* AlB3P4 (P-43m): PET-OMAD-S+D3(BJ) (machine-learned potential) modulus of rigidity (Hill average) 89.37 GPa, isotropic Young's modulus in the Voigt–Reuss–Hill (VRH) scheme 220.3 GPa, c11 228.4 GPa, c12 91.78 GPa, c44 107.0 GPa
* Al4As3P (Cm): PET-OMat-S (machine-learned potential) modulus of rigidity (Hill average) 41.69 GPa, isotropic Young's modulus in the Voigt–Reuss–Hill (VRH) scheme 104.1 GPa, ω_max(Γ) of the simulation cell 397.9 cm-1, mixing enthalpy with respect to P63mc AlAs and P63mc AlP 5.519 meV atom⁻¹, Poisson's ratio (Voigt–Reuss–Hill average) 0.248, empirical-model Hv 6.295 GPa
* O4SiTi (Cmmm): rigid-ion Morse (force field) modulus of rigidity (Hill average) 128.7 GPa, isotropic Young's modulus in the Voigt–Reuss–Hill (VRH) scheme 332.7 GPa, Poisson's ratio (Voigt–Reuss–Hill average) 0.293, isotropic aggregate V_P 10.31 km s⁻¹, shear sound speed (polycrystalline) 5.579 km s⁻¹, Debye temperature from elastic constants 879.3 K
* AlAs2B3P2 (R3m): LDA modulus of rigidity (Hill average) 96.17 GPa, isotropic Young's modulus in the Voigt–Reuss–Hill (VRH) scheme 230.8 GPa, c11 266.1 GPa, c12 53.64 GPa, c13 49.40 GPa
* potassium tin oxide KSnO3 (P4mm): SevenNet-l3i5 (machine-learned potential) modulus of rigidity (Hill average) 12.70 GPa, isotropic Young's modulus in the Voigt–Reuss–Hill (VRH) scheme 35.11 GPa, c11 97.93 GPa, c12 58.69 GPa, c13 29.97 GPa, c33 53.46 GPa
* Hg2S3SeZn2 (Pmm2): r2SCAN modulus of rigidity (Hill average) 21.83 GPa, isotropic Young's modulus in the Voigt–Reuss–Hill (VRH) scheme 58.88 GPa, ω_max(Γ) of the simulation cell 299.8 cm-1, Poisson's ratio (Voigt–Reuss–Hill average) 0.348, isotropic aggregate V_P 3.870 km s⁻¹, shear sound speed (polycrystalline) 1.866 km s⁻¹
* Cd2Hg3SeTe4 (Cm): PET-OMat-S (machine-learned potential) modulus of rigidity (Hill average) 13.78 GPa, isotropic Young's modulus in the Voigt–Reuss–Hill (VRH) scheme 36.43 GPa, ω_max(Γ) of the simulation cell 148.1 cm-1, Poisson's ratio (Voigt–Reuss–Hill average) 0.322, isotropic aggregate V_P 2.811 km s⁻¹, shear sound speed (polycrystalline) 1.440 km s⁻¹
* SiGe3C4 (P-43m): PBEsol modulus of rigidity (Hill average) 159.5 GPa, isotropic Young's modulus in the Voigt–Reuss–Hill (VRH) scheme 376.0 GPa, ω_max(Γ) of the simulation cell 775.8 cm-1, mixing enthalpy with respect to F-43m SiC and F-43m GeC 4.720 meV atom⁻¹, Poisson's ratio (Voigt–Reuss–Hill average) 0.178, empirical-model Hv 24.09 GPa
* strontium calcium lead oxide SrCa2PbO (P4/mmm): PBE+D3(BJ) (remark: doubtful) modulus of rigidity (Hill average) 43.97 GPa, isotropic Young's modulus in the Voigt–Reuss–Hill (VRH) scheme 103.0 GPa, Poisson's ratio (Voigt–Reuss–Hill average) 0.171, isotropic aggregate V_P 4.521 km s⁻¹, shear sound speed (polycrystalline) 2.849 km s⁻¹, Debye temperature from elastic constants 323.8 K
* hafnium titanium tantalum silicide HfTiTa2Si8 (Cm): MACE-MPA-0 (machine-learned potential) modulus of rigidity (Hill average) 108.1 GPa, isotropic Young's modulus in the Voigt–Reuss–Hill (VRH) scheme 267.0 GPa, ω_max(Γ) of the simulation cell 429.2 cm-1, mixing enthalpy with respect to C2/m TiTaSi4 and C2/m HfTaSi4 0.094 meV atom⁻¹, Poisson's ratio (Voigt–Reuss–Hill average) 0.235, isotropic aggregate V_P 6.430 km s⁻¹
* AsP3 (R-3m): r2SCAN+D3(BJ) (remark: doubtful: differences from other cells or methods may come from unequal k-meshes, smearings or other settings) modulus of rigidity (Hill average) 40.62 GPa, isotropic Young's modulus in the Voigt–Reuss–Hill (VRH) scheme 96.81 GPa, c11 153.2 GPa, c12 58.05 GPa, c13 33.29 GPa, c33 38.96 GPa
* intermetallic Fe2Co4InAl (R-3m): PET-OMat-S (machine-learned potential) modulus of rigidity (Hill average) 74.90 GPa, isotropic Young's modulus in the Voigt–Reuss–Hill (VRH) scheme 196.8 GPa, c11 302.8 GPa, c12 121.1 GPa, c13 109.6 GPa, c33 299.6 GPa
* As3Ga2In3P2 (R3m): PBE modulus of rigidity (Hill average) 29.67 GPa, isotropic Young's modulus in the Voigt–Reuss–Hill (VRH) scheme 75.61 GPa, c11 97.73 GPa, c12 37.87 GPa, c13 29.41 GPa, c33 113.4 GPa
* lithium hafnium zirconium oxide Li4HfZrO6 (C2): MACE-MPA-0 (machine-learned potential) modulus of rigidity (Hill average) 65.26 GPa, isotropic Young's modulus in the Voigt–Reuss–Hill (VRH) scheme 162.0 GPa, ω_max(Γ) of the simulation cell 696.1 cm-1, mixing enthalpy with respect to C2/c Li2ZrO3 and C2/c Li2HfO3 0.044 meV atom⁻¹, Poisson's ratio (Voigt–Reuss–Hill average) 0.241, isotropic aggregate V_P 6.019 km s⁻¹
* 3R-AgInO2: r2SCAN+rVV10 modulus of rigidity (Hill average) 30.02 GPa, isotropic Young's modulus in the Voigt–Reuss–Hill (VRH) scheme 83.71 GPa, c11 186.2 GPa, c12 78.41 GPa, c13 92.01 GPa, c33 336.4 GPa
* AlGa3N2P2 (P3m1): MACE-MPA-0 (machine-learned potential) modulus of rigidity (Hill average) 47.53 GPa, isotropic Young's modulus in the Voigt–Reuss–Hill (VRH) scheme 122.3 GPa, c11 144.7 GPa, c12 53.82 GPa, c13 69.12 GPa, c33 205.2 GPa
* Sc5AlN6 (P31m): PET-OMAD-S (machine-learned potential) modulus of rigidity (Hill average) 74.35 GPa, isotropic Young's modulus in the Voigt–Reuss–Hill (VRH) scheme 193.7 GPa, ω_max(Γ) of the simulation cell 661.2 cm-1, Poisson's ratio (Voigt–Reuss–Hill average) 0.303, isotropic aggregate V_P 8.448 km s⁻¹, shear sound speed (polycrystalline) 4.492 km s⁻¹
* vacancy-ordered double perovskite Cs2I6Sn: PBEsol (remark: doubtful) modulus of rigidity (Hill average) 3.57 GPa, isotropic Young's modulus in the Voigt–Reuss–Hill (VRH) scheme 9.71 GPa, c11 12.81 GPa, c12 10.89 GPa, c44 7.87 GPa, Poisson's ratio (Voigt–Reuss–Hill average) 0.360
* scandium indium gallium nitride Sc10InGaN12 (C2/m): PET-OMAD-S (machine-learned potential) modulus of rigidity (Hill average) 137.4 GPa, isotropic Young's modulus in the Voigt–Reuss–Hill (VRH) scheme 334.1 GPa, ω_max(Γ) of the simulation cell 654.9 cm-1, mixing enthalpy with respect to P2/m Sc5InN6 and P2/m Sc5GaN6 2.997 meV atom⁻¹
* 3R-MoSe2 (R3m): PBE+D3(BJ) modulus of rigidity (Hill average) 40.78 GPa, isotropic Young's modulus in the Voigt–Reuss–Hill (VRH) scheme 98.54 GPa, c11 186.4 GPa, c12 43.04 GPa, c13 18.34 GPa, c33 58.88 GPa
* Hg2S4SeZn3 (R3m): PET-MAD-S 1.6 (machine-learned potential) modulus of rigidity (Hill average) 22.05 GPa, isotropic Young's modulus in the Voigt–Reuss–Hill (VRH) scheme 59.21 GPa, c11 89.60 GPa, c12 47.88 GPa, c13 43.39 GPa, c33 119.4 GPa
* calcium magnesium rhodium oxide CaMgRh4O8 (F-43m): MACE-MPA-0 (machine-learned potential) modulus of rigidity (Hill average) 27.10 GPa, isotropic Young's modulus in the Voigt–Reuss–Hill (VRH) scheme 76.65 GPa, ω_max(Γ) of the simulation cell 562.7 cm-1
* indium gallium scandium oxide InGaSc2O6 (R3): SevenNet-l3i5 (machine-learned potential) modulus of rigidity (Hill average) 68.10 GPa, isotropic Young's modulus in the Voigt–Reuss–Hill (VRH) scheme 180.5 GPa, c11 284.7 GPa, c12 147.8 GPa, c13 115.0 GPa, c33 236.8 GPa
* yttrium scandium tantalum oxide YScTa2O8 (P2): SevenNet-0+D3(BJ) (machine-learned potential) modulus of rigidity (Hill average) 51.80 GPa, isotropic Young's modulus in the Voigt–Reuss–Hill (VRH) scheme 137.6 GPa, Poisson's ratio (Voigt–Reuss–Hill average) 0.328, isotropic aggregate V_P 5.380 km s⁻¹, shear sound speed (polycrystalline) 2.722 km s⁻¹, Debye temperature from elastic constants 393.1 K